Calculated properties

Br₃CsRb₂ (No. 139) was studied in r²SCAN+rVV10, where its net magnetic moment μ equals 0.0 μB per atom. Within r²SCAN+U, CoF3 (I4/m) is found to have a net magnetic moment μ of 0.0 μB per atom. HBO2 (Cmc21) was studied in r²SCAN+rVV10, where its net magnetic moment μ equals 0.0 μB per atom. BrSr (No. 72) was studied in r2SCAN, where its net magnetic moment μ equals 0.0 μB per atom. ClLu₃Se₄ (No. 9) was studied in PBE, where its net magnetic moment μ equals 0.0 μB per atom. TlAuTe (P213) was studied in r²SCAN+rVV10, where its net magnetic moment μ equals 0.0 μB per atom. FeGeLiMn (No. 216) was studied in PBE, where its net magnetic moment μ equals 0.0 μB per atom. Within r²SCAN+D3, BiITe (No. 156) is found to have a net magnetic moment μ of 0.0 μB per atom. Within r2SCAN, Rb2MoBr6 (I4/mmm) is found to have a net magnetic moment μ of 0.0 μB per atom. Mn6PtGa (P-6m2) was studied in r2SCAN, where its net magnetic moment μ equals 1.0 μB per atom. Within r2SCAN, NaO₆VW (No. 2) is found to have a net magnetic moment μ of 0.0 μB per atom. K₃MoO₃ (No. 148) was studied in r2SCAN, where its net magnetic moment μ equals 0.0 μB per atom. Within r²SCAN+rVV10, Cl₅Cs₂IPd (No. 107) is found to have a net magnetic moment μ of 0.0 μB per atom. Within r2SCAN, Be₂N₂Zn (No. 160) is found to have a net magnetic moment μ of 0.0 μB per atom. BCaHO₃ (No. 4) was studied in r2SCAN, where its net magnetic moment μ equals 0.0 μB per atom. ISc₂Si (No. 194) was studied in r2SCAN, where its net magnetic moment μ equals 0.0 μB per atom. Within r2SCAN, GdGeIr₂Si (No. 107) is found to have a net magnetic moment μ of 0.0 μB per atom. Within r2SCAN, Na₂Pb₄Pd₃ (No. 166) is found to have a net magnetic moment μ of 0.0 μB per atom. BF₇Sn₂ (No. 1) was studied in r²SCAN+rVV10, where its net magnetic moment μ equals 0.0 μB per atom. Within r²SCAN+rVV10, K₄PdSe₄ (No. 40) is found to have a net magnetic moment μ of 0.0 μB per atom. Within r2SCAN, CoRhSnTi (No. 216) is found to have a net magnetic moment μ of 0.5 μB per atom. Within r2SCAN, MnCu4In (F-43m) is found to have a net magnetic moment μ of 0.7 μB per atom. LiMnPO₄·6H₂O (No. 161) was studied in r²SCAN+U+rVV10 (remark: the magnetic order is undecided), where its net magnetic moment μ equals 0.2 μB per atom. BeHPO₄·5H₂O (No. 1) was studied in r2SCAN, where its net magnetic moment μ equals 0.0 μB per atom. Within r2SCAN, CuKSe (No. 160) is found to have a net magnetic moment μ of 0.0 μB per atom. Within r²SCAN+U, KMoO₃ (No. 221) (remark: the magnetic order is undecided) is found to have a net magnetic moment μ of 0.2 μB per atom. Within PBE, HN₂O₂Ti₃ (No. 164) is found to have a net magnetic moment μ of 0.0 μB per atom. H₃Ti (No. 225) was studied in r2SCAN, where its net magnetic moment μ equals 0.1 μB per atom. Within PBE, Ta₂TiV₆ (No. 141) is found to have a net magnetic moment μ of 0.0 μB per atom. Within r2SCAN, RbHgCl3 (P4/mbm) is found to have a net magnetic moment μ of 0.0 μB per atom. Within r2SCAN, CaIr4Ga4 (I4/mmm) is found to have a net magnetic moment μ of 0.0 μB per atom. Within r²SCAN+rVV10, BN₅Sr₂ (No. 166) is found to have a net magnetic moment μ of 0.0 μB per atom.